Calculated properties

compound; space group; case; theory; remark; calculated band gap [eV]; experiment
Ag3SnTe3; R-3, rhombohedral; -; HSE06; -; 0.00; -
YIn7N8; Cm; -; G0W0 with spin-orbit coupling; -; 0.91; -
Cu16La15O48Sc; R3, rhombohedral; -; r2SCAN+U; -; 0.61; -
BaMg7Zn24O32; P1; -; r2SCANh; -; 2.75; -
HO3PSn; Cc, monoclinic; -; HSE06; -; 4.41; -
Al26P27Sc; F-43m, cubic; -; B3LYP; -; 2.98; -
AgGeInSe4; I-4, tetragonal; -; HSE06; -; 1.91; AgGeInSe4 (tetragonal): band gap 1.58 eV
CaF6Ge; Fm-3m, cubic; -; HSE06; -; 8.87; -
RbTaB2O6; Pmn21; start: r²SCAN; GW (G₀W₀@r2SCAN); -; 6.21; -
CdCsTbTe3; Cmcm, orthorhombic; -; HSE06; 4f levels left out; 2.18; -
NbO4Ta; C2/m, monoclinic; -; HSE06; -; 0.64; -
Ca4InN; Cmcm, orthorhombic; -; r2SCAN+rVV10; -; 0.00; -
In4IrSr; Pmma, orthorhombic; -; r2SCAN+rVV10; -; 0.00; -
O32RhSc15Zn8; R-3m, rhombohedral; -; HSE06; -; 4.22; -
F3Ge; Fm-3m, cubic; -; HSE06; -; 5.16; -
Sc2SbS; Pnma; -; r2SCAN+rVV10; -; 0.00; -
BiInSeS2; P21/m; -; r2SCAN; -; 1.47; -
Ag2AlBS4; I-4, tetragonal; -; HSE06; -; 3.23; -
As2CuEr; P4/nmm, tetragonal; -; r2SCAN+rVV10; 4f levels left out; 0.00; -
TeZn; F-43m, cubic; -; HSE06; -; 2.24; band gap 2.26 eV (bulk)
AsMgPSn; I212121, orthorhombic; -; G0W0 with spin-orbit coupling; -; 1.79; -
Ba16Hf3O48SiTi12; Cm, monoclinic; non-spin-polarized; HSE06; -; 3.81; -
O4Ti2V; Fdd2, orthorhombic; -; r2SCAN+U+rVV10; -; 0.62; -
AlO3Sb; R3m, rhombohedral; -; HSE06; -; 4.26; -
LaN4PZn2; I-42m, tetragonal; -; r2SCAN; -; 2.28; -
stannite Cu2GeTe4Zn; -; -; HSE06; -; 0.50; -
AgNbRb2Se4; Fddd, orthorhombic; -; HSE06 with spin-orbit coupling; -; 2.59; -
chalcopyrite As2CdSi; -; -; HSE06; -; 1.32; band gap 1.6 eV
A15 Cr3Ge; -; -; PBEsol; -; 0.00; band gap 0 eV (A15, a metal, no gap)
F5O2Sb3; P2/c, monoclinic; -; HSE06+D3; -; 4.96; -
C4KN4Tl; I41/a, tetragonal; -; DD-r2SCANH with spin-orbit coupling; -; 9.59; -
Mg2N4SiSn; I-42m, tetragonal; -; HSE06; -; 2.72; -